Computed values

Formula & Symmetry & System & Functional & Remark & Result \\
\hline
Hf2 Pt4 S16 Ti1 Zr1 & C2/m & - & PET-OMat-S+D3(BJ) (machine-learned potential) & - & formation energy -0.96 eV per atom \\
Ag2 Al4 Cu1 & Cm & - & DFT-LDA & - & density of states within about 0.4 eV of the Fermi level 0.315 states/eV per atom \\
Sc3AsTe3 & P21/m & - & SevenNet-0 (machine-learned potential) & - & bulk modulus 31 GPa \\
Co2 Ni8 Pt1 (001) & C2/m & 10.7 Å thick film & vdW-DF-C09 & - & density of states within about 0.2 eV of the Fermi level 1.337 states/eV per atom; spin polarisation near the Fermi level -74.49 %; largest spin moment on one atom 1.960 μB \\
Rh1 Zn4 Zr5 (110) & P4/mmm & 9.4 Å thick film & r2SCAN meta-GGA & - & work function 4.08 eV \\
NdAsO4 & I41/a & (001) surface, 8.6 Å film & r2SCAN meta-GGA & - & ionization energy 6.73 eV \\
Al1 Cu3 Ni1 & Cm & - & GGA-PBEsol & - & volume 11.8 Å³ per atom \\
Hf1 Nb6 Ti1 & Cmmm & niobium-site tungsten (next to 2 Hf, 10 Nb and 2 Ti), substituted fraction x = 1/24 & r²SCAN+SOC & doubtful: it includes the strain energy of another functional's geometry & substitution energy 0.06 eV \\
Cu1 Fe2 Mn1 Te4 & P-42m & - & AM05 & not the ground state; doubtful: it includes the strain energy of another functional's geometry & energy of mixing from MnCu3Te4 and MnFe3Te4 in the P-43m structure -4.886 meV/atom \\
As2 C2 Nb1 Ti5 & Amm2 & - & PET-MAD-S 1.6 (machine-learned potential) & - & transverse speed of sound in a polycrystal 4.041 km/s; elastic Debye temperature 555.4 K \\
Al2 As2 Ga1 Sb1 & P1 & neutral antisite gallium on the arsenic sublattice (site 2 of 4), 48-atom supercell, elemental reference states & DFT-LDA & doubtful: it includes the strain energy of another functional's geometry & formation energy 2.18 eV \\
MgCd2Cl6 & C2/m & sheet, 2 layers & HSE06+D3 & - & electron affinity 3.46 eV \\